First-principles data

With r2SCAN+D3(BJ), we obtain for orthorhombic CH$_4$N$_2$Se [P2$_1$2$_1$2] a volume of 11.5 Å³ per atom.
With r²SCAN, we obtain for orthorhombic Sn$_2$IrMg [Cmcm] (-1.5% [001] uniaxial strain) a longest distance from Ir to its first shell of neighbours of 2.961 Å and a mean transverse strain of 0.503 %.